[RPA+rSE@PBEsol//r2SCAN+rVV10] HCl adsorbed on silanol-terminated α-quartz SiO2(0001), 9.7 geminal Si–OH nm⁻², intact molecule, surface coverage 0.70 nm^-2 (remark: not checked against measurements): adsorbate binding energy Eb (more negative = stronger binding) = -0.20 eV
[HSE06-D3//r2SCAN+rVV10] HfCp(NMe2)3 adsorbed on bare Si(100), with buckled dimers (p(2×2)), coverage 0.85 per nm², intact (remark: the same calculation in r2SCAN+rVV10 missed its lab check; partly dissociated, with a bond stretched by over 18%): adsorbate binding energy Eb (more negative = stronger binding) = -3.52 eV
[HSE06-D3//r2SCAN+rVV10] GaEt3 adsorbed on amorphous HfO2 with 6.7 OH per nm², intact molecule, surface coverage 0.84 nm^-2 (remark: not checked against measurements; one small patch, and a learned potential made the glass): adsorbate binding energy Eb (more negative = stronger binding) = -1.57 eV
[optB88-vdW//rev-vdW-DF2] SiH2F2 adsorbed on Mo(321) (remark: the same calculation in rev-vdW-DF2 missed its lab check; some starts fell apart, so it may be short-lived): adsorption energy ΔE_ads (exothermic negative) = -1.91 eV, energy of formation from HF(g), SiH4(g) and H2(g) = -4.50 eV
[r2SCAN+rVV10//rev-vdW-DF2] cyclo[C(CH2CH3)CH2CH2CH2CH] adsorbed on Ru(10-11) (remark: the same calculation in rev-vdW-DF2 missed its lab check): adsorption energy ΔE_ads (exothermic negative) = -2.05 eV, formation energy referenced to gas-phase CH4 and H2 = 4.60 eV
[rev-vdW-DF2//r2SCAN+rVV10] ClF3 on mixed F/NH-terminated β-Si3N4(0001), 6.0 F and 6.0 NH per nm², intact molecule, surface coverage 0.67 nm^-2 (remark: not checked against measurements): adsorbate binding energy Eb (more negative = stronger binding) = -0.32 eV
[ωB97M-V//r2SCAN+rVV10] TeEt2 adsorbed on hydroxylated α-Al2O3(0001), with 15.3 bridging OH per nm², intact molecule, surface coverage 0.73 nm^-2 (remark: not checked against measurements): adsorbate binding energy Eb (more negative = stronger binding) = -0.73 eV